DFT results

Compound & Symmetry & System & Method & Remark & Result & experimental value \\
\hline
C4 Nb1 Ta1 Ti2 & I$\bar{4}$m2 & - & PBEsol & - & calculated density 8.29 g cm⁻³; decomposition energy (negative if stable) -1 meV/atom; total DOS at the Fermi energy 0.27 per eV per atom & - \\
Co3 Ge1 Si2 & P6/mmm & - & r2SCAN & - & computed E$_g$ 0.00 eV & - \\
C8 Hf4 Na1 Sb2 Ta5 & R$\bar{3}$m & - & r2SCAN & - & magnetic moment 0.00 μ_B/atom & - \\
beta-SO$_3$ & - & (001) facet & r2SCAN & - & ionization potential 9.79 eV & - \\
Be2AlCN & P63/mmc & - & a search for surface states (r2SCAN) & - & computed total extent of surface states into the band gap 0.00 eV; computed in-gap extent of occupied surface states above the bulk VBM 0.00 eV; computed energy depth to which empty surface states extend into the bandgap 0.00 eV & - \\
C1 K1 S3 Tl1 & Cc & (010) facet & r2SCAN+rVV10 & - & surface formation energy 0.31 J/m² & - \\
Li9 Na2 O30 Rb1 Si12 & C2/m & - & r2SCAN+rVV10 & - & magnetic moment 0.00 μ_B/atom & - \\
Ba2 Ga1 O9 V2 & P2$_1$/m & - & r2SCAN+U & - & formation energy -2.63 eV atom⁻¹ & - \\
Al1 Au1 F8 & P2$_1$ & - & HSE06 & - & computed E$_g$^dir 3.69 eV & - \\
Hf2 O7 Tb2 & Ama2 & - & HSE06, of the electrons alone, at long wavelengths & - & n$_{max}$ − n$_{min}$ 0.036; refractive index n 2.001 & - \\
As4 Ga5 Sb1 & I$\bar{4}$ & - & r2SCAN & - & computed E$_g$ 0.79 eV & - \\
tapiolite FeTa$_2$O$_6$ & - & - & HSE06 & - & computed E$_g$^dir 2.52 eV; computed band gap including spin-orbit coupling 2.45 eV & - \\
K3TlNbO3F3 & Amm2 & - & r2SCAN+rVV10 & - & calculated density 4.59 g cm⁻³; E$_{coh}$ 4.79 eV atom⁻¹ & - \\
Ac1 As2 Ni2 & Pnma & (001) facet, NSP calculation & PBEsol & - & surface formation energy 1.24 J/m² & - \\
Li1 Mo4 Nd2 O16 Rb1 & C2/c & $\mathrm{F_{O}}$ defect & the study of a defect in HSE06 (on r2SCAN's structures) & 4f levels left out & distance of the deepest charge transition level from the closer band edge, calculated with HSE06 1.50 eV; dopant donor level below the CBM (HSE06) 1.50 eV & - \\
Al1 Mg8 O32 V15 & R$\bar{3}$m & - & r2SCAN+U & - & maximum local magnetic moment 1.52 Bohr magnetons; magnetic polarization J 0.00 T; energy of the lowest non-ferromagnetic order relative to the ferromagnetic state -20 meV per magnetic atom & - \\
GdAgHg4Cd6Te6Se6 & P1 & - & HSE06 & - & computed E$_g$ 0.75 eV & - \\
Hg3 Si16 W10 & I4/mmm & - & r2SCAN+rVV10 & - & volume per atom 14.5 Å³/atom & - \\
Co3 Th1 & Pnma & - & r2SCAN & - & calculated density 10.34 g cm⁻³; decomposition energy (negative if stable) 90 meV/atom; E$_{coh}$ 5.04 eV atom⁻¹; total DOS at the Fermi energy 0.81 per eV per atom & - \\
BaFeO2F & P3121 & - & HSE06 & - & computed E$_g$ 4.24 eV & - \\
Hf1 Si2 Ta3 & Fmm2 & - & r2SCAN & - & formation energy -0.64 eV atom⁻¹ & - \\
Cs2TlAlF6 & Fm-3m & - & r2SCAN+rVV10 & - & calculated density 5.62 g cm⁻³; decomposition energy (negative if stable) -20 meV/atom; E$_{coh}$ 4.55 eV atom⁻¹ & - \\
H2 O4 Pb3 & R3c & - & vdW-DF-cx & - & magnetic moment 0.00 μ_B/atom & - \\
Mn5Bi & P4/nmm & - & r2SCAN & - & calculated density 6.79 g cm⁻³; decomposition energy (negative if stable) 91 meV/atom; E$_{coh}$ 3.00 eV atom⁻¹; total DOS at the Fermi energy 0.60 per eV per atom & - \\
Ac2 Al1 Ga1 O6 & Fm$\bar{3}$m & - & HSE06 & - & computed E$_g$^dir 5.57 eV; computed band gap including spin-orbit coupling 5.43 eV & - \\
As2 Cu3 Re1 Se2 & Cmm2 & - & r2SCAN & - & B$_0$ 47 GPa & - \\
Cu1 In1 Se2 & Pna2$_1$ & - & r2SCAN+rVV10 & - & B$_0$ 64 GPa & Cu1 In1 Se2 (I-42d): bulk modulus 75 GPa \\
Fe1 Mn1 N4 Si2 & Pc & - & HSE06 & - & computed E$_g$^dir 3.48 eV & - \\
Ag1 Mg2 Pd1 & Fm$\bar{3}$m & - & r2SCAN & - & B$_0$ 87 GPa & - \\
Y2RuIr3 & R-3m & (02-21) surface & r2SCAN & - & surface formation energy 2.11 J/m² & - \\
Ca2 Hf3 N5 & R$\bar{3}$m & - & r2SCAN+rVV10 & - & calculated density 9.07 g cm⁻³; decomposition energy (negative if stable) -2 meV/atom; E$_{coh}$ 6.80 eV atom⁻¹; total DOS at the Fermi energy 0.13 per eV per atom & - \\
O5 Ta2 & C2/m & - & r2SCAN+rVV10 & - & G-modulus 37 GPa; Young's modulus 96 GPa & O5 Ta2 (amorphous): Young's modulus 140 GPa (film); O5 Ta2 (phase not stated): shear modulus 58 GPa (effective C44 of textured sputtered film, surface acoustic waves) \\